Simulation summary

Mo3Si (#223), rhenium impurity atoms dissolved, chemical-potential range limited by precipitation of the pure elements or by vacancies forming spontaneously, without other compounds as competing phases
functional: DFT-r2SCAN
remark: this method missed its lab check
equilibrium activation energy for diffusion by the Mo vacancy mechanism, relative to its most stable site (Mo-rich limit): 5.17 eV
activation energy for Mo-vacancy-mediated diffusion at equilibrium under Si-rich conditions, referenced to the most stable site: 4.73 eV

Mo2C (Pbcn), dissolved V, rich limits set by the pure elements or spontaneous vacancies, ignoring other compounds
functional: PBEsol on r2SCAN geometries
remark: the same calculation in r2SCAN missed its lab check; this route is in doubt
equilibrium activation energy for diffusion by the Mo vacancy mechanism, relative to its most stable site (Mo-rich limit): 5.60 eV
activation energy for Mo-vacancy-mediated diffusion at equilibrium under C-rich conditions, referenced to the most stable site: 5.30 eV